First-principles data

Q: What does r2SCAN+rVV10 give for BCl3 on an otherwise clean Ni(111) surface (coverage 1.20 × 10¹⁴ cm⁻², molecular state) (remark: at best metastable, as a reacted form is lower in r2SCAN+rVV10)?
A: The shortest bond from adsorbate Cl to surface Ni is 2.33 Å, the shortest bond from adsorbate B to surface Ni is 2.17 Å and the largest change in B-Cl bond length on adsorption is 0.156 Å.

Task: estimate the r2SCAN+rVV10 result for atomic Cl adsorbed on the clean NiO(100) surface (coverage of 0.73 × 10¹⁴ cm⁻²) (remark: no Hubbard U).
Answer: shortest bond from adsorbate Cl to surface Ni 2.25 Å